Calculated properties

| Formula | Symmetry | Theory | Result |
|---|---|---|---|
| BaNdMn2O5 | P4/mmm | r2SCAN+U | 5p orbital population per Ba atom (occupied states) 5.9; mean energy of the filled barium 5p states measured from the Fermi level -12.62 eV; 5d orbital population per Nd atom (occupied states) 1.3; mean energy of the filled neodymium 5d states measured from the Fermi level -4.50 eV; 3d orbital population per Mn atom (occupied states) 5.1; mean energy of the filled manganese 3d states measured from the Fermi level -3.91 eV |
| Mg3Cu8Ag | P3m1 | r²SCAN | 3d orbital population per Cu atom (occupied states) 9.8; mean energy of the filled copper 3d states measured from the Fermi level -3.09 eV; 4d orbital population per Ag atom (occupied states) 9.9; mean energy of the filled silver 4d states measured from the Fermi level -5.13 eV |